First-principles data

| Formula | Symmetry | Case | Method | r_min(Pd–Se), charge state q = -1 [Å] | Displacement of Pd from the lattice site in charge state -1 [Å] | r_min(Pd–Se), charge state q = -2 [Å] | Displacement of Pd from the lattice site in charge state -2 [Å] | r_min(Pd–Se), charge state q = -3 [Å] | Displacement of Pd from the lattice site in charge state -3 [Å] |
|---|---|---|---|---|---|---|---|---|---|
| cristobalite-like germanium(IV) selenide | No. 122 | point defect Pd_Ge | DD-RSH-CAM | 2.41 | 0.39 | 2.45 | 0.03 | 2.44 | 0.62 |